With HSEsol, we obtain for the (11-20) surface of SnSi3 in R3m (8.1 Å film, hydrogen-capped) a calculated smallest valence-to-conduction band gap at the same k-point of 1.712 eV.